First-principles data

When ZnBe3Se4 (space group P-4m2) is calculated with DD-RSH-CAM with spin-orbit coupling, the theoretical band-gap energy is 3.73 eV.
When CaScAlSi2 (space group Pnma) is calculated with r2SCAN, the ρ(300 K) is 29.6 μΩ cm.
We ran r2SCAN+U on Ta3V5O20 (space group P1) and found that its atomic volume is 13.9 Å3/atom.
When Pd3TeO6 (space group C2/m) (temperature: 900, bands: hse06, carriers: electrons, doping: 19) is calculated with strained cells' stresses (r2SCAN), the longitudinal modulus CL as entered in AMSET is 212 GPa.